Computed values

With Hartree-Fock, we obtain for Ge₂BiSbSe₅ in No. 8 (remark: doubtful: it includes the strain energy of another functional's geometry) a ΔE_mix vs. Cm Ge₂Bi₂Se₅ and Cm Ge₂Sb₂Se₅ of -22.56 meV atom⁻¹.